Simulation summary

tetragonal TaGaBa2O6 in P4/mmm by PBEsol -> elastic stiffness coefficient c33 222.0 GPa, elastic stiffness coefficient c44 106.6 GPa, Poisson's ratio νH in the Hill approximation 0.239, polycrystalline P-wave velocity 6.175 km s⁻¹, speed of sound (shear waves, polycrystal) 3.614 km s⁻¹, Debye temperature (elastic) 505.8 K
TaW2VP4 in P-6m2 by PBEsol -> elastic stiffness coefficient c33 464.2 GPa, elastic stiffness coefficient c44 209.2 GPa, Poisson's ratio νH in the Hill approximation 0.238, polycrystalline P-wave velocity 6.311 km s⁻¹, speed of sound (shear waves, polycrystal) 3.699 km s⁻¹, Debye temperature (elastic) 504.1 K
tetragonal Mo2W5Nb in I4/mmm by HSE06 -> elastic stiffness coefficient c33 552.2 GPa, elastic stiffness coefficient c44 120.4 GPa, Poisson's ratio νH in the Hill approximation 0.297, polycrystalline P-wave velocity 5.613 km s⁻¹, speed of sound (shear waves, polycrystal) 3.014 km s⁻¹, Debye temperature (elastic) 398.5 K
tetragonal AlAgHg2S4 in I-42m by r²SCAN -> elastic stiffness coefficient c33 72.85 GPa, elastic stiffness coefficient c44 22.65 GPa, Poisson's ratio νH in the Hill approximation 0.378, polycrystalline P-wave velocity 3.836 km s⁻¹, speed of sound (shear waves, polycrystal) 1.701 km s⁻¹, Debye temperature (elastic) 199.3 K
rhombohedral Ga6Si5 in R-3c by PBEsol -> elastic stiffness coefficient c33 158.1 GPa, elastic stiffness coefficient c44 51.78 GPa, Poisson's ratio νH in the Hill approximation 0.230, polycrystalline P-wave velocity 5.694 km s⁻¹, speed of sound (shear waves, polycrystal) 3.372 km s⁻¹, Debye temperature (elastic) 419.4 K
trigonal V2TiTa2N5 in P3m1 by PBEsol -> elastic stiffness coefficient c33 864.1 GPa, elastic stiffness coefficient c44 215.6 GPa, Poisson's ratio νH in the Hill approximation 0.216, polycrystalline P-wave velocity 8.001 km s⁻¹, speed of sound (shear waves, polycrystal) 4.816 km s⁻¹, Debye temperature (elastic) 747.4 K
tetragonal ZnRuLaB2 in I-4m2 by HSE06 -> elastic stiffness coefficient c33 172.6 GPa, elastic stiffness coefficient c44 57.78 GPa, Poisson's ratio νH in the Hill approximation 0.258, polycrystalline P-wave velocity 5.424 km s⁻¹, speed of sound (shear waves, polycrystal) 3.096 km s⁻¹, Debye temperature (elastic) 416.3 K
tetragonal Bi2ZnSrCs2 in P-4m2 by PBEsol -> elastic stiffness coefficient c33 23.73 GPa, elastic stiffness coefficient c44 3.71 GPa, Poisson's ratio νH in the Hill approximation 0.322, polycrystalline P-wave velocity 2.128 km s⁻¹, speed of sound (shear waves, polycrystal) 1.089 km s⁻¹, Debye temperature (elastic) 105.8 K
rhombohedral ordered In0.5Ga0.5P0.75Sb0.25 in R3m by PBEsol -> elastic stiffness coefficient c33 128.8 GPa, elastic stiffness coefficient c44 30.92 GPa, Poisson's ratio νH in the Hill approximation 0.277, Vickers hardness (empirical model) 5.145 GPa, polycrystalline P-wave velocity 4.755 km s⁻¹, speed of sound (shear waves, polycrystal) 2.642 km s⁻¹
Hf4S2Se5Te in P3m1 by rVV10 -> elastic stiffness coefficient c33 43.23 GPa, elastic stiffness coefficient c44 10.58 GPa, Poisson's ratio νH in the Hill approximation 0.239
tetragonal AuAg2Y2Sr in I4mm by PBEsol -> elastic stiffness coefficient c33 99.19 GPa, elastic stiffness coefficient c44 26.73 GPa, highest Γ-point phonon frequency of the simulation cell 157.8 cm^-1, Poisson's ratio νH in the Hill approximation 0.305, polycrystalline P-wave velocity 3.591 km s⁻¹, speed of sound (shear waves, polycrystal) 1.901 km s⁻¹
BaZrPt in P4/nmm by PBEsol -> elastic stiffness coefficient c33 69.81 GPa, elastic stiffness coefficient c44 14.36 GPa, Drude ħω_p (rms average over x, y and z) 3.758 eV, in-plane Drude plasma frequency 4.036 eV, c-axis Drude plasma frequency 3.128 eV, bulk resistivity × MFP, directional mean 15.00 10⁻¹⁶ Ω m²
tetragonal ordered Cd0.25Zn0.75O in P-4m2 by PBEsol -> elastic stiffness coefficient c33 160.8 GPa, elastic stiffness coefficient c44 43.76 GPa, Poisson's ratio νH in the Hill approximation 0.393, polycrystalline P-wave velocity 5.366 km s⁻¹, speed of sound (shear waves, polycrystal) 2.251 km s⁻¹, Debye temperature (elastic) 324.7 K
tetragonal Ru2LaAsP in I4mm by PBEsol -> elastic stiffness coefficient c33 94.27 GPa, elastic stiffness coefficient c44 67.18 GPa, Drude ħω_p (rms average over x, y and z) 4.151 eV, in-plane Drude plasma frequency 3.352 eV, c-axis Drude plasma frequency 5.405 eV, bulk resistivity × MFP, directional mean 14.57 10⁻¹⁶ Ω m²
rhombohedral trinickel boride in R-3c by PBEsol -> elastic stiffness coefficient c33 265.7 GPa, elastic stiffness coefficient c44 69.28 GPa, Poisson's ratio νH in the Hill approximation 0.379, polycrystalline P-wave velocity 6.068 km s⁻¹, speed of sound (shear waves, polycrystal) 2.682 km s⁻¹, Debye temperature (elastic) 422.2 K
tetragonal Ag2MgSiSe4 in I-42m by HISS -> elastic stiffness coefficient c33 70.05 GPa, elastic stiffness coefficient c44 21.83 GPa, highest Γ-point phonon frequency of the simulation cell 436.6 cm^-1, Poisson's ratio νH in the Hill approximation 0.356, polycrystalline P-wave velocity 3.989 km s⁻¹, speed of sound (shear waves, polycrystal) 1.888 km s⁻¹
tetragonal HgZr2ScN in P4/mmm by HSE06 -> elastic stiffness coefficient c33 254.0 GPa, elastic stiffness coefficient c44 95.68 GPa, Poisson's ratio νH in the Hill approximation 0.242, polycrystalline P-wave velocity 5.679 km s⁻¹, speed of sound (shear waves, polycrystal) 3.312 km s⁻¹, Debye temperature (elastic) 420.2 K
tetragonal SrB2C2 in I4/mcm by PBEsol -> elastic stiffness coefficient c33 153.2 GPa, elastic stiffness coefficient c44 61.37 GPa, Poisson's ratio νH in the Hill approximation 0.210, polycrystalline P-wave velocity 8.309 km s⁻¹, speed of sound (shear waves, polycrystal) 5.034 km s⁻¹, Debye temperature (elastic) 731.6 K
trigonal ordered W0.25Mo0.75N in P3m1 by PBEsol -> elastic stiffness coefficient c33 647.4 GPa, elastic stiffness coefficient c44 42.60 GPa, Poisson's ratio νH in the Hill approximation 0.396, polycrystalline P-wave velocity 6.287 km s⁻¹, speed of sound (shear waves, polycrystal) 2.611 km s⁻¹, Debye temperature (elastic) 389.4 K
tetragonal HgNaSbTe4 in I-4 by HSE06 -> elastic stiffness coefficient c33 14.42 GPa, elastic stiffness coefficient c44 4.26 GPa, Poisson's ratio νH in the Hill approximation 0.358, polycrystalline P-wave velocity 1.813 km s⁻¹, speed of sound (shear waves, polycrystal) 0.853 km s⁻¹, Debye temperature (elastic) 82.79 K
hexagonal AlNi2Mg in P6_3/mmc by PBEsol -> elastic stiffness coefficient c33 140.2 GPa, elastic stiffness coefficient c44 43.01 GPa, Poisson's ratio νH in the Hill approximation 0.286, polycrystalline P-wave velocity 5.884 km s⁻¹, speed of sound (shear waves, polycrystal) 3.220 km s⁻¹, Debye temperature (elastic) 447.1 K
LaAu2Cu2 in I4/mmm by PBEsol -> elastic stiffness coefficient c33 140.6 GPa, elastic stiffness coefficient c44 7.14 GPa, Drude ħω_p (rms average over x, y and z) 4.873 eV, in-plane Drude plasma frequency 4.833 eV, c-axis Drude plasma frequency 4.950 eV, bulk resistivity × MFP, directional mean 14.12 10⁻¹⁶ Ω m²
rhombohedral GaCa2IO6 in R3 by PBEsol -> elastic stiffness coefficient c33 56.60 GPa, elastic stiffness coefficient c44 29.88 GPa, Poisson's ratio νH in the Hill approximation 0.270, polycrystalline P-wave velocity 4.843 km s⁻¹, speed of sound (shear waves, polycrystal) 2.718 km s⁻¹, Debye temperature (elastic) 369.0 K
trigonal SnInCuMg in P3m1 by PBEsol -> elastic stiffness coefficient c33 123.2 GPa, elastic stiffness coefficient c44 31.63 GPa, Drude ħω_p (rms average over x, y and z) 5.686 eV, in-plane Drude plasma frequency 5.772 eV, c-axis Drude plasma frequency 5.510 eV, bulk resistivity × MFP, directional mean 15.30 10⁻¹⁶ Ω m²
HgZn4S4Se in R3m by PBEsol -> elastic stiffness coefficient c33 137.8 GPa, elastic stiffness coefficient c44 22.90 GPa, Poisson's ratio νH in the Hill approximation 0.325, polycrystalline P-wave velocity 4.484 km s⁻¹, speed of sound (shear waves, polycrystal) 2.281 km s⁻¹, Debye temperature (elastic) 276.4 K
rhombohedral Y2TeH4 in R-3m by r²SCAN -> elastic stiffness coefficient c33 172.1 GPa, elastic stiffness coefficient c44 45.80 GPa, Poisson's ratio νH in the Hill approximation 0.208, polycrystalline P-wave velocity 5.369 km s⁻¹, speed of sound (shear waves, polycrystal) 3.261 km s⁻¹, Debye temperature (elastic) 446.8 K
trigonal B2NP in P3m1 by WC -> elastic stiffness coefficient c33 658.5 GPa, elastic stiffness coefficient c44 165.3 GPa, Poisson's ratio νH in the Hill approximation 0.162, Vickers hardness (empirical model) 28.82 GPa, polycrystalline P-wave velocity 12.29 km s⁻¹, speed of sound (shear waves, polycrystal) 7.804 km s⁻¹
trigonal CdBaO2 in P3_121 by PBEsol -> elastic stiffness coefficient c33 96.52 GPa, elastic stiffness coefficient c44 17.04 GPa, Poisson's ratio νH in the Hill approximation 0.393, polycrystalline P-wave velocity 4.030 km s⁻¹, speed of sound (shear waves, polycrystal) 1.692 km s⁻¹, Debye temperature (elastic) 212.8 K
tetragonal InCu2Sr2Si in P4mm by PBEsol -> elastic stiffness coefficient c33 60.95 GPa, elastic stiffness coefficient c44 14.98 GPa, Drude ħω_p (rms average over x, y and z) 3.918 eV, in-plane Drude plasma frequency 4.574 eV, c-axis Drude plasma frequency 2.051 eV, bulk resistivity × MFP, directional mean 18.22 10⁻¹⁶ Ω m²
hexagonal AlPtHf in P6_3/mmc by PBEsol -> elastic stiffness coefficient c33 187.8 GPa, elastic stiffness coefficient c44 44.70 GPa, Poisson's ratio νH in the Hill approximation 0.342, polycrystalline P-wave velocity 4.312 km s⁻¹, speed of sound (shear waves, polycrystal) 2.113 km s⁻¹, Debye temperature (elastic) 276.7 K
rhombohedral BiInSe2 in R3m by r²SCAN -> elastic stiffness coefficient c33 25.78 GPa, elastic stiffness coefficient c44 8.72 GPa, Poisson's ratio νH in the Hill approximation 0.290, polycrystalline P-wave velocity 2.447 km s⁻¹, speed of sound (shear waves, polycrystal) 1.330 km s⁻¹, Debye temperature (elastic) 141.7 K
V2Ru3In in P4/mmm by HSE06 -> elastic stiffness coefficient c33 270.2 GPa, elastic stiffness coefficient c44 93.38 GPa, Poisson's ratio νH in the Hill approximation 0.304, polycrystalline P-wave velocity 5.822 km s⁻¹, speed of sound (shear waves, polycrystal) 3.088 km s⁻¹, Debye temperature (elastic) 422.1 K